Relaxed structures from a DFT study of the aqueous equilibrium [CrO2(OH)2] + C2H2O4 ⇌ [CrO2(C2O4)(H2O)2]; ligand, in any protonation state: oxalate

They can include metastable forms and fragments. Learned potentials proposed many of the starting structures.

A dissolved species (2 C, 1 Cr, 2 H and 7 O atoms, singlet), relaxed in B3LYP-D4 in a continuum of water:
12
pbc="F F F"
Cr 0 -0.502 -0.842
O -0.456 0.61 0.625
C 0.303 0.601 1.697
O 0.137 1.265 2.69
C 1.469 -0.404 1.511
O 1.382 -0.98 0.336
O 2.323 -0.612 2.338
O -0.581 -1.916 -1.142
O 0.839 0.015 -2.045
O -1.733 0.371 -1.453
H -1.948 0.215 -2.391
H -1.735 1.338 -1.324

A dissolved species (2 C, 1 Cr, 2 H and 7 O atoms, singlet), relaxed in B3LYP-D4 in a continuum of water:
12
pbc="F F F"
Cr 0.663 -0.047 1.665
O 0.779 1.534 -2.001
C 0.44 0.826 -1.08
O 0.859 0.97 0.155
C -0.564 -0.33 -1.291
O -0.895 -1.033 -0.362
O -1.014 -0.478 -2.513
O 1.541 0.717 2.703
O 1.246 -1.476 1.467
O -0.93 -0.069 2.336
H -0.623 0.191 -3.113
H -1.502 -0.804 2.034

A dissolved species (2 C, 1 Cr, 4 H and 8 O atoms, singlet), relaxed in B3LYP-D4 in a continuum of water:
15
pbc="F F F"
Cr -0.417 1.035 0.95
O 0.249 0.709 -1.273
C -0.204 -0.34 -1.703
O -0.006 -0.759 -2.92
C -1.061 -1.214 -0.766
O -1.187 -0.708 0.409
O -1.537 -2.264 -1.168
O -0.7 0.832 2.471
O -1.59 1.89 0.368
O 0.917 2.201 0.895
O 1.315 -0.464 1.073
H -0.459 -1.617 -3.062
H 1.552 2.124 1.631
H 2.089 -0.148 1.568
H 1.038 -1.276 1.527

A dissolved species with 12 outer waters (2 C, 1 Cr, 26 H and 19 O atoms, singlet), relaxed in B3LYP-D4 in a continuum of water:
48
pbc="F F F"
Cr 1.22 0.131 -1.166
O 0.399 1.842 -0.45
C 1.062 2.483 0.437
O 0.722 3.524 0.991
C 2.399 1.779 0.771
O 2.569 0.691 0.083
O 3.19 2.202 1.598
O 1.629 -1.384 -1.186
O 1.841 0.767 -2.444
O -0.573 -0.111 -1.795
H -0.894 -1.081 -1.859
H -1.341 0.504 -1.469
O 0.226 -0.573 0.863
H -0.423 0.016 1.328
H 0.938 -0.782 1.529
O -2.554 1.341 -1.151
H -3.263 0.784 -0.794
H -2.391 2.035 -0.46
O -2.093 3.171 0.803
H -1.189 3.545 0.825
H -2.717 3.888 1.071
O 0.55 -2.74 -4.148
H -0.078 -2.826 -3.397
H 0.293 -3.435 -4.773
O -0.521 -3.146 0.494
H -0.347 -2.185 0.684
H -1.21 -3.419 1.118
O -1.55 0.914 2.268
H -2.364 0.415 2.434
H -1.838 1.732 1.795
O 2.065 -3.864 1.256
H 1.127 -3.746 0.978
H 2.065 -4.654 1.816
O 4.542 -0.086 2.591
H 4.227 0.787 2.274
H 4.878 0.078 3.485
O -3.852 5.148 1.544
H -4.54 5.297 0.875
H -4.343 4.926 2.352
O 2.085 -1.426 2.611
H 2.207 -2.31 2.194
H 2.971 -0.996 2.598
O -0.261 -0.115 -4.766
H 0.054 -1.041 -4.661
H -0.438 0.156 -3.848
O -1.239 -2.575 -2.011
H -1.057 -2.933 -1.1
H -2.181 -2.724 -2.187

A dissolved species with 12 outer waters (2 C, 1 Cr, 26 H and 19 O atoms, singlet), relaxed in B3LYP-D4 in a continuum of water:
48
pbc="F F F"
Cr 1.518 -0.705 -2.094
O 1.787 -0.279 -0.241
C 2.637 -0.977 0.458
O 2.901 -0.788 1.629
C 3.286 -2.074 -0.408
O 2.796 -2.036 -1.619
O 4.143 -2.835 -0.016
O 0.47 -1.665 -2.739
O 2.337 0.023 -3.202
O 0.201 0.693 -1.792
H -0.397 0.848 -2.622
H 0.615 1.607 -1.503
O 0.376 0.069 2.74
H 1.285 -0.042 2.397
H -0.198 0.055 1.937
O -1.41 -2.574 -0.483
H -1.092 -2.443 -1.391
H -1.445 -1.662 -0.104
O -1.238 0.975 -3.87
H -0.629 0.71 -4.609
H -1.471 1.901 -4.041
O -0.548 3.715 0.875
H -0.287 3.372 1.774
H -1.421 3.333 0.703
O -1.274 -0.005 0.508
H -2.097 0.503 0.571
H -0.805 0.346 -0.279
O -3.855 -3.862 -0.308
H -3.001 -3.378 -0.403
H -4.487 -3.349 -0.833
O 1.152 2.893 -1.016
H 1.151 3.568 -1.712
H 0.525 3.227 -0.311
O 0.98 -3.391 0.791
H 0.801 -3.163 1.729
H 0.152 -3.146 0.327
O 0.231 2.788 3.288
H -0.473 2.929 3.961
H 0.285 1.811 3.166
O 0.562 0.083 -5.698
H 1.359 0.011 -5.147
H 0.81 0.692 -6.411
O 0.387 -2.623 3.446
H -0.493 -2.928 3.712
H 0.287 -1.655 3.287
O -1.766 3.277 5.188
H -2.106 2.461 5.587
H -2.545 3.687 4.778

A dissolved species with 12 outer waters (2 C, 1 Cr, 28 H and 20 O atoms, singlet), relaxed in B3LYP-D4 in a continuum of water:
51
pbc="F F F"
Cr -0.344 0.691 1.333
O -0.369 0.404 -0.9
C -0.944 -0.624 -1.253
O -0.993 -0.992 -2.488
C -1.572 -1.475 -0.124
O -1.465 -0.915 1.022
O -2.081 -2.578 -0.315
O -0.235 0.409 2.869
O -1.505 1.73 1.139
O 1.096 1.645 0.998
O 1.113 -1.028 0.907
H -1.545 -1.852 -2.711
H 1.874 1.453 1.663
H 2.039 -0.74 0.922
H 1.037 -1.735 1.601
O -1.872 4.359 -0.815
H -0.905 4.272 -0.621
H -1.973 5.242 -1.2
O 0.808 -2.9 2.813
H 1.394 -3.664 2.703
H -0.11 -3.247 2.659
O 2.198 -0.897 4.276
H 2.936 -1.368 4.692
H 1.67 -1.594 3.831
O -3.654 0.2 -1.079
H -3.382 1.002 -1.593
H -4.024 -0.401 -1.741
O 0.792 4.085 -0.225
H 0.915 3.22 0.229
H 1.327 4.015 -1.03
O -2.881 2.413 -2.495
H -2.478 3.099 -1.911
H -2.164 2.122 -3.1
O -2.366 -3.036 -3.03
H -1.849 -3.737 -3.46
H -2.473 -3.317 -2.099
O 3.022 1.105 2.568
H 2.732 0.381 3.177
H 3.638 0.674 1.924
O 4.506 0.007 0.536
H 4.502 -0.961 0.506
H 3.902 0.293 -0.193
O 2.693 1.036 -1.268
H 2.022 1.258 -0.588
H 2.253 0.383 -1.833
O -1.715 -3.805 2.266
H -1.943 -3.478 1.37
H -1.77 -4.771 2.203
O -0.944 1.341 -4.223
H -0.079 1.776 -4.169
H -0.829 0.501 -3.742
